With r2SCAN, we obtain for YSc2Cu9 in R-3m a nearest neighbours (Cu–Cu) of 2.47 Å, a nearest neighbours (Y–Cu) of 2.88 Å and a nearest neighbours (Sc–Cu) of 2.89 Å.

Calculations on C12H10Cl2HgN4 in #2 with r²SCAN+rVV10 yield a nearest neighbours (C–H) of 1.08 Å, a nearest neighbours (N–N) of 1.30 Å, a nearest neighbours (C–N) of 1.34 Å and a nearest neighbours (Hg–Cl) of 2.36 Å.

With r²SCAN+rVV10, we obtain for technetium tetrabromide in #13 a nearest neighbours (Tc–Br) of 2.41 Å.

With r²SCAN+U, we obtain for CaCoO7P2 in #14 a nearest neighbours (P–O) of 1.51 Å, a nearest neighbours (Co–O) of 2.00 Å and a nearest neighbours (Ca–O) of 2.37 Å.

With r²SCAN+U+rVV10, we obtain for Cl6CrCs2Rb in #225 a nearest neighbours (Cr–Cl) of 2.35 Å, a nearest neighbours (Rb–Cl) of 3.03 Å and a nearest neighbours (Cs–Cl) of 3.82 Å.

With r2SCAN, we obtain for AgMg4PdRh2 in #166 a nearest neighbours (Mg–Pd) of 2.66 Å, a nearest neighbours (Mg–Rh) of 2.69 Å and a nearest neighbours (Mg–Ag) of 2.74 Å.

Calculations on Mn2Rh9Ir in P4/mmm with r2SCAN yield a nearest neighbours (Mn–Rh) of 2.68 Å, a nearest neighbours (Rh–Ir) of 2.68 Å and a nearest neighbours (Rh–Rh) of 2.68 Å.

With r2SCAN, we obtain for Y3ScIn4 in P4/mmm a nearest neighbours (Sc–In) of 3.09 Å and a nearest neighbours (Y–In) of 3.25 Å.

With r2SCAN, we obtain for Rh4V3Zn in #51 a nearest neighbours (V–Rh) of 2.59 Å and a nearest neighbours (Rh–Zn) of 2.62 Å.

With r2SCAN, we obtain for Li4TcO4 in P-1 a nearest neighbours (Li–O) of 1.88 Å and a nearest neighbours (Tc–O) of 1.99 Å.

With r2SCAN, we obtain for Ni3Rh8 in #12 a nearest neighbours (Ni–Rh) of 2.56 Å and a nearest neighbours (Rh–Rh) of 2.61 Å.

Calculations on PdBe5 in F-43m with r2SCAN yield a nearest neighbours (Be–Be) of 2.11 Å and a nearest neighbours (Pd–Be) of 2.48 Å.